Calculated properties

crystal	symmetry	functional	states at the Fermi level [per eV per atom]
CuInSSe$_2$Ti	Cmcm	r2SCAN	0.053